Simulation summary

tetragonal TiCuGe(111) surface (P4/nmm), sites: 1 / RPA, on RPBE's structures / adsorption energy of H in the RPA -0.61 eV / adsorption energy of N in the RPA -0.71 eV / adsorption energy of H less that of N in the RPA 0.10 eV